{"formula": "Cu16Cd8ThSi7Te32", "sg": "No. 111", "xc": "HSEsol", "average volume per atom [A^3/atom]": 28}
{"formula": "Si4N5", "sg": "No. 12", "xc": "GGA-PBEsol", "average volume per atom [A^3/atom]": 12}